Calculated properties

MACE-MPA-0+D3(BJ) (machine-learned potential) predicts that Al$_{3}$B$_{5}$N$_{8}$ (P$\bar{6}$m2) (P = 8 GPa) has a volume per atom of 9.4 Å³/atom. MS-PBEl predicts that Al$_{2}$CoCu$_{2}$ (I4/mmm) has a net magnetic moment μ of 0.10 Bohr magnetons per atom. DFT-PBEsol gives Pb2Sn3HgTe6 (C2/m) (-2.4% uniaxial strain along [010]) (remark: doubtful) an E$_{strained}$ − E$_{unstrained}$ of 2.934 meV per atom. optB88-vdW gives δ′-NbN (uniaxial strain ε = -1.5% along [11$\bar{2}$0]) a near-Fermi-level density of states (DOS, window half-width ≈ 0.2 eV) of 0.205 states/eV per atom, an average v$_{F}$ of 4.293 10⁵ m/s, an E$_{strained}$ − E$_{unstrained}$ of 3.793 meV per atom and a uniaxial stress (+ tensile, − compressive) of -7.646 GPa. vdW-DF predicts that LaIrPd (Imma) has a calculated bandgap of 0.00 eV. DFT-r2SCAN predicts that Ba$_{2}$Pd$_{3}$O$_{5}$ (Cmmm) has a longest O–neighbour distance in the first coordination sphere of 2.050 Å. DFT-PBEsol gives Hg$_{5}$ZnS$_{4}$TeSe (Pm) (P = 1 GPa) a volume per atom of 25.9 Å³/atom. rev-vdW-DF2 predicts that NbMo$_{3}$Se$_{2}$Te$_{6}$ (P3m1) has a near-Fermi-level density of states (DOS, window half-width ≈ 0.4 eV) of 0.356 states/eV per atom. rVV10 gives Rh5Co (P-3m1) (+0.5% biaxial strain in the (0001) plane) (remark: doubtful: the k-mesh, or the interpolation on it, may be too coarse) a magnetocrystalline anisotropy K per atom (K > 0 for an easy axis) of 0.050 meV per atom and a MAE per unit volume (positive for easy-axis anisotropy) of 0.574 MJ/m³. optB88-vdW predicts that TiNbGe$_{2}$Si$_{2}$ (C2) has a near-Fermi-level density of states (DOS, window half-width ≈ 0.2 eV) of 0.345 states/eV per atom. MACE-MPA-0 (machine-learned potential) predicts that Ti$_{2}$TaNi (P4/mmm) (remark: doubtful: it relaxed to a cell whose proportions differ from the given one's by over 8%) has a c$_{44}$ of 62.75 GPa, a ν$_{H}$ of 0.390, a polycrystalline longitudinal elastic wave velocity v$_{l}$ of 4.742 km/s, a transverse sound velocity v$_{t}$ of the polycrystalline aggregate of 2.017 km/s and a Debye characteristic temperature from elastic data of 272.1 K. PET-OMat-S (machine-learned potential) gives TaSi$_{7}$C$_{8}$ (P3m1) a volume per atom of 11.0 Å³/atom.